r2SCAN meta-GGA gives BiSc3Te2 (I4/mmm) a (1/ρ)(dρ/dT) at 300 K of 0.35 % per K, a volume resistivity at 77 K of 9.1 μΩ·cm, a resistivity of a 8 nm nanowire along the most favorable of the three axes at 300 K of 48 μΩ·cm, a current-weighted electron mean free path at 300 K of 3.3 nm, a Drude relaxation time at 300 K of 5.5 fs and an electronic thermal conductivity LσT at 300 K (Wiedemann–Franz) of 16 W m-1 K-1.